First-principles data

crystal & space group & system & functional & result \\
\hline
Cu$_5$Pt$_3$ & Cmmm, orthorhombic & $\mathrm{Cd_{Cu}}$ (site 1 of 3), 1 in every 20 substituted & DFT-PBEsol & average DOS within approximately ±0.4 eV of the Fermi level 0.675 states/eV per atom \\
InNiRhZr & F$\bar{4}$3m, cubic & $\mathrm{Cd_{In}}$, 1 in every 8 substituted & DFT-HSE06 & average DOS within approximately ±0.4 eV of the Fermi level 0.592 states/eV per atom \\
ordered TiSi$_{0.75}$Ge$_{0.25}$ & P2/m, monoclinic & $\mathrm{As_{Si}}$ (site 1 of 3), 16.7% As substitution & v2-sregTM & average DOS within approximately ±0.4 eV of the Fermi level 0.601 states/eV per atom \\
As$_3$MgRh$_6$Si & P$\bar{6}$m2, hexagonal & neutral $\mathrm{Si_{As}}$, 33 atoms/cell & AM05 & average DOS within approximately ±0.4 eV of the Fermi level 0.455 states/eV per atom \\
AgCRuY$_2$ & P4/mmm, tetragonal & $\mathrm{S_{C}}$, 1 in every 6 substituted & SOGGA11 & average DOS within approximately ±0.4 eV of the Fermi level 0.432 states/eV per atom \\
ordered Ta$_{1.5}$Nb$_{1.5}$Mo & R$\bar{3}$m, rhombohedral & - & DFT-r2SCAN & average DOS within approximately ±0.4 eV of the Fermi level 1.083 states/eV per atom; VRH shear modulus G 38.21 GPa; E$_{VRH}$ 108.0 GPa; mixing energy relative to Ta$_3$Mo$_5$ and Ta$_3$Nb$_5$ in the Im$\bar{3}$m structure 20.78 meV/atom; Poisson's ratio (Voigt–Reuss–Hill average) 0.413; longitudinal sound velocity v$_l$ (polycrystalline) 4.611 km s⁻¹ \\
InPd$_2$Y$_2$ & P4/mbm, tetragonal & $\mathrm{Cd_{Pd}}$, 1 in every 12 substituted & optPBE-vdW & average DOS within approximately ±0.4 eV of the Fermi level 0.633 states/eV per atom \\
Mo$_2$TaVW$_4$ & P$\bar{4}$m2, tetragonal & $\mathrm{Zr_{Ta}}$, 1 in every 4 substituted & r2SCAN+SOC & average DOS within approximately ±0.4 eV of the Fermi level 0.457 states/eV per atom \\
InMn$_4$Nb & F$\bar{4}$3m, cubic & neutral $\mathrm{In_{Nb}}$, 24 atoms/cell & HISS & average DOS within approximately ±0.4 eV of the Fermi level 0.227 states/eV per atom; near-E$_F$ spin polarization -44.76 %; net μ$_{spin}$ per cell 58.67 μ_B; max. atomic spin moment m$_s$ 4.164 μ_B \\
Ag$_4$S$_4$SeTe & Cm, monoclinic & - & DFT-PBEsol & average DOS within approximately ±0.4 eV of the Fermi level 0.450 states/eV per atom \\
WSn3S5Se3 & Cm & P substituting for S (site 1 of 3), 1 in 10 & DFT-r2SCAN & average DOS within approximately ±0.4 eV of the Fermi level 0.314 states/eV per atom \\
InMgNiPd & F$\bar{4}$3m, cubic & $\mathrm{Cu_{Pd}}$, 12.5% Cu substitution & DFT-PBEsol & average DOS within approximately ±0.4 eV of the Fermi level 0.487 states/eV per atom \\